DFT results

Within DFT-r2SCAN, the (111) surface of SrSn4 [Cmcm] is found to have a specific surface energy of 0.46 J/m^2.
Ac4Ir2Cl [R-3m] was studied in r2SCAN+D4, where its ρ equals 9.26 g/cm³, its E_compound − E_competing phases equals 13 meV/atom and its electronic density of states at the Fermi level N(EF) equals 0.55 per eV per atom.
BaGa4O7 [Pnma] was studied in DFT-HSE06, where its calculated smallest valence-to-conduction band separation at the same k-point equals 4.58 eV and its calculated E_gap with SO coupling equals 4.58 eV.
Within DFT-r2SCAN, Li4BaPd2 [I4/mmm] is found to have a net magnetization of 0.00 μB per atom.
Within DFT-r2SCAN, ZnIn2SnO6 [Ibca] (temperature: 300) is found to have a c-axis κ_lat at room temperature from first-principles Boltzmann transport (r²SCAN) of 5.45 W/m-K.
Within DFT-r2SCAN, monoclinic zinc diarsenide is found to have a bulk modulus of 60 GPa. Experimentally, it has a bulk modulus of 56 GPa.
Within DFT-r2SCAN, LuPd2Si [Pnma] is found to have a shear modulus of 58 GPa and a Young's modulus of 153 GPa.
MgBeSi2P4 [I-4] was studied in derived from AMSET without the carriers' screening of phonons (r2SCAN's bands fitted to HSE06's, with spin-orbit coupling), and from the phonons' Boltzmann equation (r2SCAN), where its ZT_max (p-type, T = 900 K, κph scaled from 300 K) equals 0.297.
CuAl3As2Se2 [P-4m2] was studied in DFT-HSE06, where its calculated smallest valence-to-conduction band separation at the same k-point equals 2.05 eV, its calculated E_gap with SO coupling equals 1.99 eV, its ρ equals 4.19 g/cm³ and its E_compound − E_competing phases equals 11 meV/atom.
Hf5Sn4 [P63/mcm] was studied in r2SCAN+rVV10, where its ΔEf equals -0.48 eV per atom.
Within DFT-r2SCAN, Pr2PdGa7 [P-4m2] (remark: 4f levels left out) is found to have a calculated energy gap of 0.00 eV.
Within AMSET without the carriers' screening of phonons (r2SCAN's bands fitted to HSE06's, with spin-orbit coupling), chalcopyrite silver indium sulfide [I-42d] is found to have an electron mobility at 600 K (AMSET) of 113 cm²/Vs, a maximum n-type power factor at 600 K (AMSET) of 4.4 μW/(cm K²), an n-type Seebeck coefficient S (10¹⁹ cm⁻³, 600 K, AMSET) of -177 μV K⁻¹, a zT_max (n-type, 600 K, assumed κ_lat) of 0.22, an AMSET electron mobility along the second-best axis at 600 K of 108 cm²/Vs and a polar optical phonon scattering rate of electrons in the pure crystal at 600 K of 74.5 per ps.
Within DFT-r2SCAN, the (110) surface of Zn2GeS4 [I-4] is found to have a specific surface energy of 0.65 J/m^2.
Sr3Al2N4 [Pnna] was studied in DFT-HSE06, where its calculated energy gap equals 3.01 eV.
alpha-strontium metasilicate [C2/c] was studied in DFT-HSE06, where its high-frequency dielectric constant equals 2.55, its lowest optical phonon frequency at Γ equals 86 cm-1 and its highest Γ-point phonon frequency including LO–TO splitting equals 1156 cm-1.
Within r2SCAN+rVV10, Ca3Ga11 [Immm] is found to have a ΔEf of -0.41 eV per atom.